Simulation summary

According to RPBE//r2SCAN+rVV10, the reaction H(g) → H(surface) on initially bare Mo(100), after adsorbing 20.2 H per nm² (0.79 nm² cell) (remark: r2SCAN+rVV10 missed its lab check; r2SCAN+rVV10's magnetism here may be an artefact) has an average reaction energy from zero to this coverage of -2.76 eV.
According to DFT (PBEsol), the band of the symmetric Hf-O stretch of O bonded to two Hf (mixed with the symmetric Hf-O stretch of OH bonded to two Hf; one mode per cell) at the reacting site after the step Hf-O-H* + HfCl4 → Hf-O-HfCl3* + HCl (earlier: HfCl4 binds at O-H and loses Cl as HCl, then H2O replaces the grafted group's Cl with OH, releasing HCl (three times)) on Q³ α-cristobalite SiO2(101) surface (4.9 SiOH nm⁻²) (1.6 nm² cell) (remark: such values missed their lab check in r2SCAN+rVV10; the product may have lower forms; less sure, as it couples to atoms that were held) has a harmonic wavenumber of 617 1/cm.
According to r2SCAN ΔSCF on r2SCAN+rVV10 geometries, a surface Zn atom (bonded to 4 O; 1.3 Å below the adsorbate-free surface's top heavy atom; one of 2 alike) beside intact adsorbed H2O2 on hydroxyl-terminated wurtzite ZnO(0001) with bridging OH at a surface density of 5.6 nm⁻² (coverage 0.92 per nm²) (remark: the slab has an unscreened polarization field; the slab's own field lowers the top's lines by roughly 0.2 eV against the substrate's; at best metastable, as a reacted form is lower; a bond of the surface opens) has a Zn 2p3/2 binding energy shift relative to the substrate peak of 0.62 eV and an initial-state contribution to the Zn 2p3/2 core-level shift relative to the substrate peak of 0.41 eV.
According to optB88-vdW//rev-vdW-DF2, the reaction Mo(N(CH3)2)2N* → Mo(N(CH3)2)2* + N* on Mo/N-terminated β-Mo2N(001) (remark: the same calculation in rev-vdW-DF2 missed its lab check) has an E_a from the adsorbed reactant of 1.43 eV.
According to r2SCAN+rVV10, a free-standing (010) film of 10 cation layers cut from β (C2/m) Ga2O3 (indexed on a 12.2 × 3.0 × 5.8 Å cell, in-plane lattice relaxed, with areas as cut, bare) (remark: not checked against measurements) has an ε_2, the smaller in-plane principal strain relative to bulk (tensile positive) of -2.73 %, a major principal in-plane strain referenced to the bulk lattice, tension positive of 1.37 % and an E_fixed − E_relaxed for the in-plane lattice of 9.1 meV per cation.
At the HSE06 hybrid DFT level, the Mg-Be pair (Mg_Ga–Be_Ga) in gallium nitride (charge -1, spin 1/2, about C1 symmetry, nucleus: Ga with 4 N at 1.94 to 1.96 Å, 1.96 Å from the atom with the most spin) (remark: the isotropic part lacks core polarization) shows an isotropic hyperfine parameter a(⁶⁹Ga) of -102 MHz and a ⁶⁹Ga anisotropic hyperfine parameter b (A∥ = a + 2b) of -1.06 MHz.
At the DD-r2SCAN level, Os on Ti's site in rutile TiO2 in P42/mnm (net spin 1 μB at charge +3 and 2 μB at charge +2) (remark: depends on the cell's size) shows a (+3/+2) charge transition level above the VBM of 1.20 eV and a (+3/+2) charge transition level below the CBM of 2.28 eV.
According to harmonic transition-state theory on rev-vdW-DF2, the surface step Al(Me-amd)(CH3)2(ads) → Al(Me-amd)(CH3)(ads) + CH3(ads) on the Al/Ru termination of RuAl(110) (Me-amd: N,N'-dimethylacetamidinate) (remark: this method missed its lab check on barriers) has a log10 of the forward rate coefficient in s⁻¹ at 200 °C of 11.4, a log10 of the forward rate coefficient in s⁻¹ at 300 °C of 11.6, a log10 of the forward rate coefficient in s⁻¹ at 400 °C of 11.8, a 300 °C reverse rate constant per site at unit coverages, log10(k/s⁻¹) of 6.8 and a log10 of the fraction of gas-phase collisions with the surface that lead to reaction at 300 °C of 0.0.
According to RPBE//rev-vdW-DF2, the reaction CH2CH2CO* → CHCH2CO* + H* on Ir(100) (remark: not checked against measurements) has a Δ_rE for separately adsorbed species of -0.23 eV.
At the r2SCAN+rVV10 level, the band of the bend of OH bonded to two Al and Ti (mixed with the bend of OH bonded to two Al; the highest in wavenumber of 4 such; one mode per cell) at the reacting site after the step O-SiMe3* + TiCl4 → O-TiCl3* + SiMe3Cl (earlier: SiMe3(NMe2) binds at O-H and loses NMe2 as HNMe2) on hydroxylated α-Al2O3(0001) slab bearing 15.3 bridging OH per square nanometer of surface (1.4 nm² cell) (remark: such values missed their lab check in r2SCAN+rVV10; the product may have lower forms) shows a harmonic wavenumber of 1140 1/cm and a harmonic band position after H → D exchange of 838 1/cm.
According to r2SCAN meta-GGA, a Mo_Ni substitutional defect at the Σ9 (221)[1-10] symmetric tilt GB in NiAl (CsCl type) (substituting on the most open Ni site, one solute atom per 0.74 nm²) (remark: not checked against measurements) has a ΔE_seg from a substitutional site in bulk NiAl (negative = attractive) of 0.07 eV.
According to PBEsol on HSE06 geometries, Cu on Ge's site in rutile GeO2 in P42/mnm (charge 0, spin 3/2, about Cs symmetry, nucleus: O with 2 Ge at 1.82 to 1.87 Å and 1 Cu at 1.94 Å, 1.94 Å from the atom with the most spin) (remark: not a gapped ground state in this method) has an isotropic hyperfine parameter a for ¹⁷O of -20.3 MHz, a ¹⁷O dipolar hyperfine coupling T (A∥ = a_iso + 2T) of -6.98 MHz, a ¹⁷O C_Q of 7.60 MHz and a ∫(ρ↑ − ρ↓) dV over the atom's Voronoi cell of 0.167 electrons.